First-principles data

At the DFT-HSE06 level, beryllium substituting for aluminum in InAl3P4 (indium aluminum phosphide) in P-43m, no. 215 (ordered alloy) shows a closest beryllium–phosphorus distance, charge state 0 of 2.23 Å and a displacement of Be from the lattice site in charge state 0 of 0.01 Å.